Computed values

Q: What does HSE12s give for the trigonal Mg6PtAg2 (10-11) surface (P-3m1) (thickness t = 14.7 Å)?
A: The DOS near E_F (about ±0.2 eV) is 0.355 states/eV per atom.

Task: estimate the SOGGA result for Ba2N (R-3m).
Answer: DOS near E_F (about ±0.2 eV) 0.672 states/eV per atom and mean Fermi speed 2.812 10⁵ m/s

Q: What does r²SCAN+rVV10 give for the tetragonal Hf2TiNi (110) surface (P4/mmm) (thickness t = 6.6 Å)?
A: The DOS near E_F (about ±0.2 eV) is 1.281 states/eV per atom.

Task: estimate the GGA-PBEsol result for the tetragonal Sc3Ni2Ga (110) surface (P4/mmm) (thickness t = 4.5 Å) (remark: doubtful).
Answer: DOS near E_F (about ±0.2 eV) 0.874 states/eV per atom

Q: What does GGA-PBEsol give for monoclinic PdAu2Sn2Sb2 (C2/m)?
A: The DOS near E_F (about ±0.2 eV) is 0.424 states/eV per atom.

Task: estimate the MS-B86bl result for hexagonal MgLaAg2 (P63/mmc).
Answer: DOS near E_F (about ±0.2 eV) 0.840 states/eV per atom

Task: estimate the HSE06 hybrid DFT result for a (101) slab of Mg2HfZn3 (~12 Å thick ({310} of the parent cubic lattice), outermost Mg replaced by Ca).
Answer: DOS near E_F (about ±0.2 eV) 0.433 states/eV per atom

Task: estimate the GGA-PBEsol result for a (100) slab of LaIrSn3 (film thickness ~10 Å, plane indexed on the ordered lattice, Cd replacing the outermost Sn atoms).
Answer: DOS near E_F (about ±0.2 eV) 0.488 states/eV per atom

Task: estimate the HSE06 hybrid DFT result for the orthorhombic Ta5Rh (010) surface (Cmmm) (thickness t = 13.6 Å).
Answer: DOS near E_F (about ±0.2 eV) 0.696 states/eV per atom

Q: What does HSEsol give for the tetragonal Ag5Al2 (110) surface (I4/mmm) (thickness t = 6.5 Å) (remark: doubtful)?
A: The DOS near E_F (about ±0.2 eV) is 0.230 states/eV per atom.

Task: estimate the r²SCAN+SOC result for the (10-11) surface of Sc4HfAl2 (R-3m) (4.1 Å film).
Answer: DOS near E_F (about ±0.2 eV) 1.761 states/eV per atom

Q: What does r2SCAN meta-GGA give for the orthorhombic Ti2Ga (001) surface (Cmcm) (thickness t = 11.3 Å)?
A: The DOS near E_F (about ±0.2 eV) is 1.225 states/eV per atom.

Task: estimate the mBEEF result for the hexagonal Ta2RuN3 (10-10) surface (P-62m) (thickness t = 13.3 Å).
Answer: DOS near E_F (about ±0.2 eV) 0.490 states/eV per atom

Task: estimate the r²SCAN+D3(BJ)+SOC result for the tetragonal WIr5Al4 (101) surface (P4/mmm) (thickness t = 11.4 Å).
Answer: DOS near E_F (about ±0.2 eV) 0.352 states/eV per atom

Q: What does r²SCAN+D3(BJ)-ATM give for the hexagonal Hf6GaSb2 (10-10) surface (P-62m) (thickness t = 13.0 Å)?
A: The DOS near E_F (about ±0.2 eV) is 0.822 states/eV per atom.

Task: estimate the r2SCAN meta-GGA result for the hexagonal Ti2VC (11-20) surface (P63/mmc) (thickness t = 7.3 Å).
Answer: DOS near E_F (about ±0.2 eV) 0.665 states/eV per atom